Simulation summary

Cd3Mg3S2Se4 (P-3m1, #164); LDA (remark: doubtful: the gap is so narrow that the bands may be inverted); electron band mass 0.25 m0
CoPdSn4 (P4/mmm, #123); r²SCAN (remark: without LO-TO splitting); top zone-centre optical mode 187 cm-1
Sr2RuCuSi2 (P-4m2); WC (remark: doubtful: it includes the strain energy of another functional's geometry); ΔH_f -0.40 eV/atom
InAl2P3 (P3m1, #156), at 2 GPa; HSE03; computed minimum direct band gap 2.701 eV
CsNaPdH2 (R3m, #160); PET-OMat-S (machine-learned potential); lowest ω_opt(Γ) (< 0 if imaginary) -47.48 cm-1
Mg2ScSn (P4/mmm), at 6 GPa; HSE06 (remark: without LO-TO splitting); top zone-centre optical mode 310 cm-1
InSbO2 (R-3m, #166); HSE06; average volume per atom 15.8 Å3/atom
ZrNbV4 (F-43m, #216), -1% uniaxial strain along [111]; r²SCAN; electronic DOS in a window of about ±0.2 eV centered on the Fermi energy 1.804 states/eV per atom; strain energy -0.059 meV per atom; stress along the uniaxial loading direction (positive for tension) 0.041 GPa
RuIn3 (P42/mnm, #136); HSE06; computed minimum direct band gap 1.090 eV
ordered Ga0.5Al0.5N (R3m, #160); TM; computed minimum direct band gap 2.703 eV
ordered W1.5Mo0.5Co (Fmm2, #42); MS1; electronic DOS in a window of about ±0.2 eV centered on the Fermi energy 0.852 states/eV per atom
ZrMo2N (P4/nmm, #129); MS-B86bl; average volume per atom 14.0 Å3/atom
Sr2SnO4 (Cmce); PBEsol; average high-frequency dielectric constant 3.978; isotropically averaged refractive index n(λ → ∞) 1.995
Mn2CoAl3 (P4/mmm, #123); r²SCAN; average volume per atom 12.7 Å3/atom
Al2PBi (I-42d, #122); PET-OMat-S (machine-learned potential); ΔH_f -0.21 eV/atom
ordered RbLiSe0.5Te0.5 (P4mm, #99); HSE06; computed energy band gap 3.08 eV